Compound & Symmetry & System & Functional & Remark & Result \\
\hline
baddeleyite (zirconium oxide) & - & interstitial N, charge -1, at a 3-fold site of O, C1 symmetry, local vibrational mode: the only one, mainly a stretch of O-N & RPBE at r²SCAN's lattice & its lab check passed, but had no case like this; the structure may be metastable in r2SCAN & ω_harm 869 1/cm \\
unimolecular decomposition of the free RuO(OH) cation to O + Ru(OH)⁺ & - & - & ωB97M-V//ωB97X-D3(BJ) & not checked against measurements; unsure, as CCSD(T) disagrees & dissociation energy at 0 K 4.38 eV \\
neutral Zn atom interacting with a neutral Re atom in vacuum & - & lowest state found, impact parameter b = 0, vs. Ecm & scalar-relativistic r²SCAN & not checked against measurements & apsis of the collision at 300 eV 0.874 Å; apsis of the collision at 1000 eV 0.657 Å; apsis of the collision at 3000 eV 0.4826 Å \\
a free-standing (-111) film of 3 cation layers cut from monoclinic (P21/c) HfO2 & - & bare & r²SCAN+rVV10 & not checked against measurements & avg. bond length (cation layer no. 1 from the surface, top/bottom avg.) 2.106 Å; avg. bond length (cation layer no. 2 from the surface, top/bottom avg.) 2.125 Å \\
TiSi2 & Cmcm & Si vacancy, site of multiplicity 4 and symmetry m2m, lowest such form found & r²SCAN + dilute-defect thermodynamics & this method missed its lab check on diffusion in compounds & effective defect formation energy E_f,eff from the local Arrhenius slope of concentration at 300 °C, stoichiometric compound 0.90 eV; effective defect formation energy E_f,eff from the local Arrhenius slope of concentration at 300 °C, off-stoichiometric with 0.2 at.% excess Si 1.35 eV; effective defect formation energy E_f,eff from the local Arrhenius slope of concentration at 300 °C, off-stoichiometric with 0.2 at.% excess Ti 0.06 eV \\
[Ta(SO3)(OH)3(H2O)] species in an aqueous medium & - & distorted octahedral, singlet, ligand bound by 2 O; ligand, in any protonation state: sulfite & B3LYP-D4/C-PCM with no outer waters & - & highest ν_harm 3810 1/cm \\
amorphous indium gallium zinc oxide with an atomic ratio of In:Ga:Zn = 1:3:2 & - & O atom (bonded to 1 In, 1 Ga and 1 Zn; 3.01 Å from the defect) at an O vacancy (charge 0; the missing O was bonded to 2 Ga and 1 Zn; nearest metals Ga at 1.6 Å, Ga at 1.7 Å, Zn at 1.8 Å, Ga at 3.7 Å and Zn at 3.9 Å) & LAK on r²SCAN geometries & such values missed their lab check; a learned potential made the glass & oxygen-17 quadrupolar coupling C_Q 4.90 MHz \\
an O vacancy with added N near the interface of amorphous Al2O3 on amorphous InGaZnO4 & - & 1.5 Å into the amorphous InGaZnO4 from interface 1 & HISS & one site in one model; the carrier is trapped on other atoms nearby; not checked against measurements & Eb(N) at constant q = +1 (vs. free N atom, Eb > 0 means bound) 3.75 eV; Eb(N) at constant q = 0 (vs. free N atom, Eb > 0 means bound) 4.06 eV \\